Computed values

Formula; Case; Functional; Remark; Surface energy [J/m2]
rocksalt magnesium sulfide (110) surface; slab thickness = 20.1 Å; r²SCAN; doubtful: it includes the strain energy of another functional's geometry; 1.0